Compound	Functional	Remark	Common logarithm of an upper bound on the high-pressure-limit rate constant in s⁻¹ at 200 °C	Common logarithm of an upper bound on the high-pressure-limit rate constant in s⁻¹ at 300 °C	Common logarithm of an upper bound on the high-pressure-limit rate constant in s⁻¹ at 400 °C
the gas-phase reaction Li(iPrCp) → Li + iPrCp	a collision-limit estimate on PBE0-D3(BJ)	not checked against measurements	-19.4	-13.0	-8.5